[HSE] tetragonal Lu4SbSe3 [I4/mmm, no. 139]: D(E) averaged from about 0.2 eV below to about 0.2 eV above EF = 0.363 states/eV per atom, arithmetic mean of the Voigt and Reuss shear moduli = 41.32 GPa, E_VRH = 106.2 GPa, elastic constant C11 = 199.5 GPa, elastic constant C12 = 24.16 GPa, elastic constant C13 = 21.58 GPa
[GGA-PBEsol] CuGe4Se3Te2 [I4mm], at 1 GPa: cell volume per atom = 21.8 A^3/atom
[MACE-MPA-0 (machine-learned potential)] Ta3B4 [Immm], +1.2% biaxial strain in the (001) plane: energy relative to the unstrained structure = 6.152 meV atom⁻¹, mean in-plane stress (negative in compression) = 7.749 GPa
[r²SCAN] hexagonal RhGe [P63mc, no. 186]: density = 7.142 g/cm³, mean nearest-neighbour distance = 2.364 Å, a-axis lattice constant = 3.852 Å, length of lattice vector c = 6.351 Å, d_min(Rh–any atom) = 2.364 Å [measured: RhGe (Pnma): density 9.7 g/cm³ (experimental, not X-ray)]
[PET-OMat-S (machine-learned potential)] orthorhombic Cu5NiAl6 [Cmmm, no. 65]: softest optical mode frequency at q = 0 (negative if unstable) = 12.20 1/cm
[rev-vdW-DF2] tetragonal BaNiPdP4 [I-4m2, no. 119], -1.5% strain applied along the [100] axis: D(E) averaged from about 0.2 eV below to about 0.2 eV above EF = 0.350 states/eV per atom
[PBEsol+DMFT] monoclinic Hf2MoSnTe6S2 [P2/m, no. 10]: largest local d moment surviving at long times in the paramagnet = 1.953 μB, maximum equal-time d-shell moment = 2.477 μB
[CHGNet 0.3.0 (machine-learned potential)] hexagonal ScV2 [P6/mmm, no. 191], (0001) in-plane biaxial strain of +2%: energy relative to the unstrained structure = 9.411 meV atom⁻¹, mean in-plane stress (negative in compression) = 3.287 GPa
[LDA] tetragonal ordered HfCuGe0.5Si0.5Sb [P-4m2, no. 115]: cell volume per atom = 17.3 A^3/atom
[GGA-PBEsol] MgZnSe2 [Cm]: energy difference ΔE with respect to the Pmc21 ordered configuration = 6.346 meV atom⁻¹
[DD-r2SCANH] tetragonal Na2ZnSiSe4 [I-42m, no. 121], cell parameters taken from Na2CdSiSe4: computed Eg^dir = 2.798 eV, median photon energy hν for optical transitions = 7.204 eV
[GGA-PBEsol] Y8Te3 [C2/m]: D(E) averaged from about 0.4 eV below to about 0.4 eV above EF = 1.072 states/eV per atom
[BEEF-vdW] tetragonal AgSc2CSn [P4/mmm, no. 123]: cell volume per atom = 18.4 A^3/atom
[GGA-PBEsol] monoclinic Pt5S [C2/m, no. 12]: D(E) averaged from about 0.2 eV below to about 0.2 eV above EF = 0.825 states/eV per atom, arithmetic mean of the Voigt and Reuss shear moduli = 59.40 GPa, E_VRH = 164.2 GPa, Poisson's ratio (Hill) = 0.383, longitudinal sound speed in the polycrystalline material = 4.142 km/s, speed of sound (shear waves, polycrystal) = 1.806 km/s
[r²SCAN] CuIn2SbSe2 [I-4m2]: enthalpy of formation = -0.40 eV/atom
[GFN1-xTB (tight binding)] monoclinic ordered Ga0.75Al0.25N [Cm, no. 8]: cell volume per atom = 12.8 A^3/atom